Relaxed structures from a DFT study of an As vacancy near the interface of pseudomorphic In0.5Ga0.5P on GaAs(001)

They can include metastable forms and reference structures, such as a clean host or a free molecule. Learned potentials proposed many of the starting structures, and made any amorphous part.

A periodic cell (As95Ga152In40P96, charge -1), relaxed in HSE06:
383
Lattice="11.3359 11.3359 0 -11.3359 11.3359 0 0 0 33.8213" pbc="T T T"
Ga -2.833 2.834 0.622
Ga 2.833 2.835 0.621
Ga -8.503 8.503 0.622
Ga -2.835 8.503 0.627
Ga 2.835 8.502 0.625
Ga 8.501 8.502 0.624
Ga -2.837 14.172 0.626
Ga 2.83 14.171 0.633
Ga 0 0 0.652
Ga -5.668 5.668 0.659
Ga 0 5.668 0.654
Ga 5.667 5.669 0.656
Ga -5.67 11.337 0.654
Ga 0.002 11.337 0.665
Ga 5.669 11.335 0.657
Ga -0.002 17.005 0.656
As 1.405 1.439 2.058
As -1.405 4.229 2.058
As -4.263 7.107 2.066
As 1.406 7.106 2.06
As 7.073 7.107 2.063
As -7.077 9.9 2.058
As -1.41 9.899 2.067
As 4.265 9.896 2.063
As -4.268 12.777 2.06
As 1.405 12.775 2.078
As 7.078 12.773 2.06
As -7.077 15.567 2.059
As -1.411 15.57 2.063
As 4.263 15.567 2.067
As 1.405 18.443 2.06
As -1.405 21.234 2.059
Ga 0 2.833 3.502
Ga -2.831 5.665 3.463
Ga 2.831 5.668 3.463
Ga -5.673 8.506 3.505
Ga 0 8.5 3.505
Ga 5.67 8.502 3.51
Ga -8.504 11.338 3.462
Ga -2.843 11.339 3.465
Ga 2.847 11.336 3.472
Ga 8.51 11.338 3.464
Ga -5.678 14.17 3.505
Ga -0.015 14.172 3.514
Ga 5.675 14.169 3.505
Ga -2.838 17.006 3.469
Ga 2.832 17.008 3.464
Ga 0.001 19.84 3.504
As -4.236 4.251 4.906
As 1.42 4.258 4.902
As -1.419 7.072 4.905
As 4.242 7.077 4.905
As -9.914 9.93 4.903
As -4.259 9.936 4.906
As 1.419 9.933 4.9
As 7.102 9.926 4.905
As -7.1 12.749 4.907
As 4.276 12.735 4.916
As 9.921 12.744 4.907
As -1.454 12.758 4.916
As -4.26 15.598 4.905
As 1.422 15.592 4.902
As -1.42 18.416 4.905
As 4.24 18.421 4.906
Ga -2.82 2.832 6.338
Ga 2.818 2.831 6.336
Ga -5.666 5.667 6.314
Ga 0.002 5.66 6.339
Ga 5.657 5.664 6.338
Ga -8.506 8.513 6.336
Ga -2.838 8.505 6.311
Ga 2.834 8.51 6.321
Ga -11.322 11.342 6.34
Ga -5.685 11.341 6.342
Ga -0.011 11.348 6.314
Ga 2.843 14.16 6.311
Ga -0.002 17.001 6.327
Ga -2.825 19.844 6.335
Ga 5.719 11.341 6.36
Ga -2.886 14.168 6.356
As -4.253 7.088 7.727
As 1.409 7.103 7.741
As 7.083 7.088 7.74
As -1.44 9.944 7.725
As 4.263 9.925 7.737
As 1.415 12.755 7.73
As -1.43 15.581 7.737
As 4.273 15.56 7.725
As 1.421 18.412 7.745
As 1.415 1.421 7.769
As -1.4 4.232 7.766
As 4.227 4.254 7.757
As -7.104 9.938 7.767
As 7.169 12.73 7.802
As -4.339 12.782 7.802
As -1.394 21.252 7.759
Ga -2.831 5.672 9.148
Ga -5.673 8.5 9.148
Ga -0.012 8.539 9.137
Ga 2.844 16.969 9.137
Ga 0.003 2.816 9.232
Ga 2.829 5.691 9.173
Ga 5.688 8.522 9.16
Ga -2.873 11.348 9.154
Ga 2.843 11.345 9.153
Ga -8.508 11.358 9.232
Ga -0.011 14.162 9.152
Ga 5.705 14.16 9.155
Ga -2.856 16.986 9.161
Ga 0.003 19.824 9.179
Ga 8.646 11.352 9.284
Ga -5.814 14.159 9.283
As -1.458 7.157 10.541
As 4.291 18.353 10.54
As -4.195 4.212 10.573
As 1.389 4.306 10.59
As 4.255 7.118 10.57
As 1.414 9.936 10.563
As 7.119 9.924 10.583
As -4.309 9.957 10.572
As -1.44 12.758 10.566
As 4.273 12.753 10.567
As -4.289 15.581 10.584
As 1.416 15.568 10.563
As -1.422 18.394 10.571
As 1.442 21.208 10.6
As -1.172 1.325 10.794
As -7.329 12.85 10.792
Ga -0.046 5.749 11.941
Ga 2.878 19.758 11.943
Ga -2.734 2.806 11.982
Ga -5.627 5.627 11.977
Ga 5.643 5.68 11.99
Ga -2.876 8.546 11.98
Ga 2.832 8.526 11.993
Ga -0.012 11.347 11.978
Ga 5.701 11.348 11.993
Ga -5.768 11.367 11.978
Ga -2.869 14.159 11.996
Ga 2.844 14.161 11.981
Ga 0 16.981 11.989
Ga -2.812 19.828 11.993
Ga 2.392 2.942 12.407
Ga -10.893 11.238 12.424
As -1.385 4.299 13.377
As 4.209 4.302 13.42
As -4.245 7.077 13.39
As 1.422 7.101 13.398
As -7.121 9.881 13.373
As -1.439 9.946 13.396
As 4.261 9.945 13.399
As -4.3 12.746 13.398
As 1.421 12.745 13.398
As 7.143 12.746 13.397
As -1.439 15.577 13.399
As 4.262 15.578 13.396
As -4.247 18.413 13.405
As 1.422 18.389 13.397
As -1.388 21.223 13.419
Ga 0.433 2.93 14.367
Ga -8.934 11.227 14.409
Ga -2.809 5.679 14.824
Ga -5.689 8.489 14.785
Ga 0.001 8.526 14.784
Ga 5.706 8.541 14.795
Ga -2.869 11.347 14.823
Ga 2.845 11.347 14.837
Ga 8.6 11.366 14.835
Ga -5.769 14.14 14.795
Ga -0.011 14.16 14.796
Ga 5.701 14.16 14.78
Ga -2.877 16.961 14.838
Ga 2.832 16.982 14.825
Ga -0.047 19.757 14.83
Ga 2.876 5.745 14.875
As -1.169 1.528 16.005
As -7.311 12.675 16.008
As -4.228 4.227 16.208
As 1.43 4.275 16.195
As -7.071 7.077 16.224
As -1.408 7.135 16.222
As -4.295 9.901 16.212
As 1.408 9.915 16.23
As 7.128 9.934 16.217
As -1.428 12.771 16.227
As 4.284 12.778 16.226
As -4.319 15.527 16.221
As 1.405 15.549 16.23
As 1.376 21.179 16.202
As 4.301 7.172 16.253
As -1.447 18.372 16.251
Ga 0.005 0.018 17.549
Ga -2.697 2.826 17.529
Ga -5.803 11.345 17.503
Ga -5.65 5.65 17.618
Ga 0.006 5.685 17.6
Ga 5.664 5.669 17.629
Ga -2.852 8.517 17.649
Ga -0.009 11.344 17.625
Ga 5.706 11.347 17.619
Ga -8.505 14.15 17.58
Ga -0.012 16.969 17.64
Ga 2.827 19.819 17.636
Ga 2.847 8.536 17.671
Ga -2.873 14.158 17.654
Ga 2.843 14.163 17.657
Ga -2.831 19.836 17.659
P -1.447 4.339 18.927
P 4.18 4.317 18.922
P -4.193 7 18.947
P 1.482 7.014 18.942
P -7.167 9.995 18.93
P -1.486 10.008 18.949
P 9.879 10.02 18.919
P -4.275 12.646 18.889
P -9.862 12.667 18.919
P 7.225 12.693 18.885
P 1.467 18.321 18.947
P 4.218 10.029 18.96
P 1.474 12.669 18.956
P -1.495 15.645 18.961
P 4.207 15.663 18.951
P -4.195 18.336 18.958
In 0.015 2.829 20.334
In -5.679 8.506 20.335
In -0.001 8.507 20.347
Ga -2.884 11.337 20.35
In -5.682 14.167 20.336
In 5.72 14.161 20.313
In 0.002 19.847 20.334
Ga -2.823 5.662 20.369
Ga 2.832 5.658 20.369
In 5.671 8.504 20.359
Ga -8.517 11.339 20.369
Ga 2.846 11.347 20.391
Ga 8.521 11.342 20.363
In -0.009 14.159 20.36
Ga -2.837 17.001 20.392
Ga 2.835 16.997 20.383
P -4.113 4.232 21.78
P 1.543 4.23 21.783
P -1.539 7.102 21.779
P 4.122 7.099 21.779
P -9.796 9.9 21.783
P -4.14 9.896 21.78
P 1.545 9.905 21.783
P 7.222 9.91 21.776
P -7.218 12.769 21.78
P -1.573 12.76 21.769
P 4.156 12.786 21.77
P 9.804 12.776 21.779
P -4.137 15.56 21.782
P 1.54 15.562 21.785
P -1.538 18.446 21.779
P 4.124 18.441 21.781
In 0.001 0.002 23.181
Ga -2.825 2.833 23.215
Ga 2.833 2.832 23.216
In -5.664 5.667 23.173
In 0.002 5.667 23.179
In 5.664 5.666 23.181
Ga -8.504 8.502 23.215
Ga -2.837 8.5 23.209
Ga 2.833 8.5 23.213
Ga 8.506 8.507 23.213
In -5.677 11.336 23.179
In -0.014 11.336 23.169
In 5.676 11.338 23.178
Ga -2.843 14.167 23.213
Ga 2.847 14.171 23.208
In 0 17.007 23.179
P -1.526 4.258 24.623
P 4.137 4.256 24.624
P -4.139 7.078 24.619
P 1.529 7.079 24.622
P -7.2 9.923 24.624
P -1.533 9.922 24.618
P 4.141 9.925 24.615
P 9.808 9.926 24.623
P -9.807 12.747 24.625
P -4.144 12.744 24.622
P 1.53 12.746 24.605
P 7.202 12.749 24.622
P -1.532 15.591 24.615
P 4.143 15.595 24.619
P -4.138 18.416 24.616
P 1.529 18.415 24.622
In 0.001 2.834 26.042
Ga -2.834 5.668 26.039
Ga 2.833 5.668 26.041
In -5.668 8.501 26.038
In -0.002 8.502 26.038
In 5.669 8.502 26.036
Ga -8.503 11.335 26.043
Ga -2.836 11.335 26.038
Ga 2.832 11.336 26.03
Ga 8.503 11.337 26.041
In -5.669 14.169 26.041
In 0.003 14.169 26.03
In 5.67 14.171 26.038
Ga -2.834 17.003 26.035
Ga 2.836 17.004 26.039
In 0 19.838 26.04
P -4.139 4.257 27.462
P 1.529 4.258 27.464
P -1.53 7.081 27.462
P 4.139 7.082 27.46
P -9.807 9.923 27.464
P -4.139 9.923 27.462
P 1.529 9.926 27.457
P 7.196 9.925 27.461
P -7.197 12.747 27.464
P -1.527 12.748 27.456
P 4.136 12.747 27.456
P 9.806 12.749 27.464
P -4.138 15.592 27.46
P 1.529 15.591 27.458
P -1.53 18.414 27.46
P 4.139 18.415 27.462
In 0 0 28.9
Ga -2.835 2.835 28.866
Ga 2.834 2.834 28.866
In -5.668 5.667 28.9
In -0.001 5.669 28.9
In 5.668 5.668 28.897
Ga -8.502 8.501 28.866
Ga -2.834 8.502 28.866
Ga 2.833 8.504 28.863
Ga 8.501 8.501 28.863
In -5.667 11.335 28.9
In 0 11.337 28.896
In 5.665 11.337 28.896
Ga -2.832 14.17 28.862
Ga 2.833 14.169 28.862
In 0 17.002 28.897
P -1.543 4.233 30.302
P 4.127 4.233 30.3
P -4.126 7.104 30.302
P 1.542 7.107 30.301
P -7.21 9.899 30.302
P -1.541 9.902 30.301
P 4.124 9.902 30.301
P 9.792 9.899 30.3
P -9.794 12.772 30.301
P -4.123 12.772 30.301
P 1.542 12.772 30.301
P 7.207 12.772 30.301
P -1.542 15.567 30.301
P 4.124 15.567 30.301
P -4.126 18.44 30.3
P 1.542 18.438 30.301
In -0.001 2.834 31.734
Ga -2.835 5.669 31.705
Ga 2.834 5.67 31.702
In -5.668 8.502 31.737
In 0 8.504 31.738
In 5.667 8.503 31.734
Ga -8.502 11.336 31.702
Ga -2.832 11.337 31.706
Ga 2.833 11.337 31.706
Ga 8.5 11.336 31.702
In -5.667 14.171 31.734
In 0 14.169 31.737
In 5.665 14.17 31.738
Ga -2.834 17.004 31.702
Ga 2.833 17.002 31.705
In -0.001 19.837 31.734
P -4.196 4.335 33.145
P 1.473 4.336 33.142
P -1.475 7.003 33.146
P 4.195 7.003 33.144
P -9.863 10.002 33.142
P -4.194 10.003 33.145
P 1.473 10.004 33.148
P 7.141 10.002 33.144
P -7.142 12.671 33.142
P 9.862 12.669 33.142
P -4.195 15.672 33.144
P 1.472 15.67 33.148
P -1.475 18.338 33.144
P 4.194 18.337 33.145
P -1.472 12.67 33.15
P 4.191 12.67 33.15

A periodic cell (As95Ga152In40P96, charge -2, net moment 1 μB), relaxed in HSE06:
383
Lattice="11.3359 11.3359 0 -11.3359 11.3359 0 0 0 33.8213" pbc="T T T"
Ga -2.837 2.839 0.62
Ga 2.83 2.838 0.62
Ga -8.505 8.508 0.619
Ga -2.841 8.509 0.621
Ga 2.83 8.507 0.622
Ga 8.5 8.506 0.62
Ga -2.838 14.174 0.62
Ga 2.827 14.18 0.623
Ga -0.003 0.005 0.651
Ga -5.673 5.676 0.653
Ga -0.004 5.673 0.652
Ga 5.665 5.672 0.652
Ga -5.673 11.341 0.651
Ga -0.008 11.344 0.655
Ga 5.664 11.341 0.653
Ga -0.003 17.01 0.651
As 1.4 1.445 2.054
As -1.413 4.238 2.056
As -4.272 7.118 2.058
As 1.4 7.113 2.055
As 7.071 7.112 2.055
As -7.081 9.906 2.055
As -1.418 9.908 2.058
As 4.256 9.906 2.056
As -4.269 12.781 2.054
As 1.393 12.79 2.058
As 7.069 12.782 2.055
As -7.08 15.572 2.055
As -1.411 15.573 2.054
As 4.254 15.579 2.058
As 1.401 18.451 2.054
As -1.41 21.241 2.054
Ga -0.006 2.842 3.499
Ga -2.843 5.679 3.456
Ga 2.827 5.674 3.458
Ga -5.679 8.515 3.505
Ga -0.01 8.51 3.496
Ga 5.665 8.509 3.498
Ga -8.508 11.345 3.459
Ga -2.848 11.345 3.464
Ga 8.499 11.346 3.458
Ga 2.824 11.35 3.451
Ga -5.677 14.175 3.5
Ga -0.013 14.186 3.51
Ga 5.662 14.182 3.496
Ga -2.837 17.01 3.458
Ga 2.827 17.02 3.463
Ga -0.002 19.849 3.5
As -4.256 4.273 4.894
As 1.413 4.268 4.896
As -1.434 7.09 4.894
As 4.241 7.085 4.893
As -9.922 9.94 4.899
As -4.267 9.945 4.907
As 1.41 9.944 4.886
As 7.087 9.936 4.894
As -7.101 12.756 4.898
As -1.442 12.758 4.904
As 4.234 12.76 4.888
As 9.907 12.756 4.896
As -4.253 15.602 4.892
As 1.412 15.617 4.905
As -1.425 18.423 4.894
As 4.23 18.436 4.907
Ga -0.004 0.017 6.331
Ga 2.821 2.842 6.327
Ga -2.841 2.85 6.319
Ga -5.679 5.685 6.322
Ga -0.013 5.678 6.322
Ga 5.663 5.672 6.321
Ga -8.514 8.53 6.343
Ga -2.849 8.515 6.318
Ga 2.824 8.52 6.303
Ga 8.503 8.512 6.32
Ga -0.014 11.347 6.321
Ga -5.693 11.351 6.346
Ga 5.659 11.351 6.311
Ga -2.862 14.177 6.337
Ga 2.827 14.186 6.319
Ga -0.002 17.036 6.341
As 1.405 1.434 7.748
As -1.425 4.261 7.739
As 4.245 4.26 7.734
As -4.27 7.107 7.736
As 1.405 7.112 7.716
As 7.081 7.095 7.729
As -1.434 9.933 7.736
As 4.247 9.927 7.722
As 9.916 9.93 7.738
As 1.412 12.761 7.732
As 7.07 12.768 7.724
As -1.42 15.593 7.731
As 4.24 15.604 7.737
As -7.122 9.958 7.778
As -4.295 12.777 7.77
As 1.398 18.47 7.773
Ga 2.823 5.691 9.137
Ga 8.496 11.354 9.15
Ga -0.008 2.849 9.183
Ga -2.848 5.684 9.157
Ga -5.689 8.524 9.164
Ga -0.014 8.511 9.154
Ga 5.664 8.514 9.152
Ga -2.861 11.346 9.165
Ga 2.833 11.34 9.155
Ga -8.541 11.379 9.24
Ga -5.739 14.175 9.223
Ga -0.004 14.176 9.156
Ga 5.664 14.185 9.156
Ga -2.834 17.011 9.152
Ga 2.826 17.031 9.165
Ga 0.001 19.915 9.228
As 1.423 4.293 10.547
As -4.261 4.263 10.57
As -7.106 7.12 10.589
As -1.43 7.101 10.567
As 4.254 7.095 10.558
As -4.286 9.942 10.59
As 1.418 9.915 10.567
As 7.083 9.923 10.561
As -1.421 12.758 10.569
As 4.256 12.755 10.568
As 9.9 12.753 10.566
As -4.253 15.595 10.568
As 1.414 15.592 10.57
As -1.421 18.431 10.571
As -9.995 10.044 10.703
As -7.205 12.838 10.696
Ga -2.795 2.877 11.991
Ga -0.044 5.634 11.982
Ga -5.67 5.687 11.984
Ga 5.686 5.692 11.984
Ga -2.855 8.505 11.987
Ga 2.826 8.485 11.999
Ga 8.491 8.499 11.993
Ga -8.532 8.559 12
Ga -0.002 11.332 11.983
Ga 5.687 11.347 11.998
Ga -5.727 11.37 11.997
Ga -2.842 14.173 11.993
Ga 2.838 14.172 11.987
Ga -0.001 17.014 11.991
Ga 2.675 2.941 12.223
Ga -0.074 0.172 12.252
As -1.203 4.044 13.421
As 4.296 4.328 13.417
As -4.204 7.034 13.413
As 1.434 7.035 13.393
As -1.416 9.915 13.399
As 4.251 9.922 13.394
As 9.854 9.893 13.43
As -7.145 9.981 13.44
As -4.251 12.746 13.404
As 1.427 12.74 13.399
As 7.132 12.735 13.397
As -1.422 15.596 13.404
As 4.256 15.59 13.4
As -4.242 18.419 13.407
As 1.421 18.42 13.406
Ga 0.87 2.027 13.744
Ga -2.701 5.531 14.767
Ga -5.666 8.498 14.778
Ga 0.019 8.466 14.775
Ga 5.668 8.5 14.805
Ga -2.83 11.33 14.828
Ga 2.843 11.325 14.839
Ga -5.673 14.183 14.795
Ga 0.004 14.166 14.795
Ga 5.701 14.152 14.777
Ga -2.835 17.005 14.847
Ga 2.838 17 14.829
Ga -0.014 19.842 14.801
Ga 2.818 5.616 14.902
Ga -8.627 11.445 14.853
Ga 8.548 11.358 14.917
As -1.202 1.506 16.027
As 1.352 4.004 16.01
As -1.367 7.043 16.2
As -7.056 7.089 16.224
As 4.265 7.103 16.236
As -4.245 9.876 16.222
As 1.413 9.878 16.223
As 7.071 9.891 16.24
As -7.067 12.784 16.238
As -1.4 12.765 16.231
As 4.279 12.765 16.224
As 7.132 15.525 16.204
As -4.256 15.561 16.242
As 1.413 15.559 16.232
As -1.404 18.434 16.245
As 1.387 21.225 16.249
Ga -2.713 2.738 17.547
Ga 0.08 5.525 17.502
Ga 2.809 2.88 17.61
Ga -5.623 5.634 17.592
Ga 5.668 5.667 17.637
Ga -8.493 8.492 17.646
Ga -2.802 8.451 17.623
Ga -5.659 11.321 17.61
Ga 0.011 11.317 17.62
Ga 5.677 11.32 17.637
Ga 11.275 11.364 17.582
Ga 0.004 16.995 17.634
Ga 2.843 8.483 17.665
Ga 8.499 8.5 17.672
Ga -2.827 14.163 17.665
Ga 2.85 14.157 17.653
P -1.443 4.294 18.901
P 1.479 6.937 18.905
P -4.172 6.976 18.939
P -7.13 9.99 18.949
P -1.461 9.971 18.94
P -9.851 12.652 18.922
P 7.186 12.655 18.919
P 4.221 15.657 18.942
P 4.202 4.324 18.956
P 4.194 9.994 18.966
P 9.868 9.992 18.961
P -4.183 12.651 18.956
P 1.483 12.656 18.954
P -1.464 15.659 18.968
P -4.188 18.326 18.97
P 1.487 18.322 18.959
In 0.019 2.81 20.325
Ga -2.796 5.627 20.346
In 0.02 8.449 20.316
In -5.651 8.482 20.335
In 5.708 14.146 20.324
In -5.664 14.157 20.347
In 0.009 19.831 20.35
Ga 2.842 5.654 20.378
In 5.671 8.493 20.363
Ga -8.505 11.336 20.366
Ga -2.819 11.31 20.378
Ga 2.841 11.324 20.395
Ga 8.507 11.321 20.383
In 0.012 14.154 20.358
Ga -2.828 16.994 20.399
Ga 2.855 16.987 20.38
P -4.104 4.216 21.774
P 1.548 4.214 21.783
P -1.531 7.079 21.773
P 4.127 7.092 21.794
P -9.781 9.89 21.787
P -4.116 9.88 21.785
P 1.541 9.87 21.776
P 7.215 9.891 21.798
P -7.204 12.758 21.787
P -1.534 12.753 21.79
P 4.146 12.768 21.78
P 9.806 12.762 21.783
P -4.12 15.55 21.795
P 1.558 15.556 21.79
P -1.531 18.432 21.796
P 4.142 18.429 21.785
Ga -2.82 2.821 23.212
In -5.648 5.65 23.169
In 0.01 5.651 23.175
Ga -8.491 8.493 23.213
Ga -2.82 8.48 23.206
Ga 2.837 8.49 23.219
In -11.328 11.326 23.176
In -5.66 11.322 23.175
In 0.009 11.312 23.176
In 5.674 11.328 23.185
Ga -8.496 14.16 23.214
Ga -2.826 14.155 23.219
Ga 2.851 14.158 23.215
In -5.664 16.992 23.183
In 0.012 16.993 23.183
Ga -2.827 19.829 23.223
P -1.523 4.248 24.624
P 4.142 4.247 24.627
P -4.129 7.066 24.62
P 1.532 7.067 24.625
P -7.189 9.916 24.624
P -1.525 9.909 24.621
P 4.141 9.918 24.625
P 9.814 9.919 24.627
P -9.801 12.738 24.624
P -4.134 12.734 24.624
P 1.538 12.733 24.616
P 7.205 12.741 24.625
P -1.521 15.582 24.624
P 4.151 15.586 24.621
P -4.134 18.405 24.626
P 1.539 18.407 24.624
In 0.006 2.825 26.038
Ga -2.827 5.659 26.039
Ga 2.838 5.66 26.041
In -5.659 8.491 26.034
In 0.005 8.492 26.04
In 5.672 8.495 26.039
Ga -8.496 11.329 26.038
Ga -2.828 11.324 26.037
Ga 2.838 11.328 26.041
Ga 8.507 11.33 26.04
In -5.663 14.161 26.037
In 0.009 14.157 26.034
In 5.676 14.163 26.04
Ga -2.828 16.995 26.039
Ga 2.844 16.997 26.037
In 0.007 19.83 26.037
P -4.135 4.252 27.464
P 1.531 4.251 27.464
P -1.527 7.074 27.464
P 4.14 7.076 27.464
P -9.803 9.919 27.461
P -4.135 9.917 27.461
P 1.531 9.919 27.463
P 7.199 9.92 27.462
P -7.195 12.743 27.462
P -1.525 12.741 27.459
P 4.142 12.744 27.462
P 9.809 12.744 27.464
P -4.136 15.586 27.461
P 1.534 15.585 27.458
P -1.526 18.411 27.461
P 4.144 18.411 27.461
Ga -2.831 2.831 28.865
In -5.665 5.664 28.898
In 0.002 5.664 28.899
Ga -8.498 8.499 28.861
Ga -2.831 8.498 28.864
Ga 2.836 8.499 28.865
In -11.333 11.332 28.896
In -5.665 11.331 28.895
In 0.002 11.332 28.898
In 5.67 11.332 28.898
Ga -8.499 14.167 28.863
Ga -2.83 14.165 28.86
Ga 2.837 14.167 28.863
In -5.665 17 28.896
In 0.004 16.998 28.893
Ga -2.832 19.835 28.862
P -1.543 4.232 30.302
P 4.126 4.232 30.3
P -4.126 7.103 30.301
P 1.541 7.105 30.302
P -7.21 9.899 30.298
P -1.543 9.899 30.301
P 4.124 9.901 30.302
P 9.793 9.9 30.299
P -9.794 12.771 30.299
P -4.126 12.771 30.297
P 1.542 12.772 30.299
P 7.209 12.772 30.301
P -1.542 15.567 30.297
P 4.126 15.568 30.3
P -4.126 18.439 30.298
P 1.542 18.439 30.296
In 0 2.834 31.733
Ga -2.835 5.67 31.703
Ga 2.834 5.669 31.702
In -5.669 8.503 31.732
In -0.001 8.504 31.736
In 5.668 8.502 31.733
Ga -8.502 11.337 31.699
Ga -2.836 11.337 31.7
Ga 2.832 11.339 31.704
Ga 8.501 11.337 31.701
In -5.668 14.17 31.731
In -0.001 14.171 31.732
In 5.666 14.171 31.735
Ga -2.834 17.004 31.699
Ga 2.833 17.006 31.699
In 0 19.838 31.731
P -4.199 4.34 33.142
P 1.47 4.338 33.141
P -1.478 7.006 33.143
P 4.192 7.005 33.142
P -9.865 10.006 33.138
P -4.199 10.007 33.139
P 1.468 10.009 33.145
P 7.139 10.006 33.141
P -7.145 12.673 33.139
P -1.478 12.674 33.139
P 4.189 12.675 33.144
P 9.859 12.673 33.141
P -4.197 15.674 33.139
P 1.47 15.676 33.139
P -1.476 18.341 33.139
P 4.19 18.342 33.139
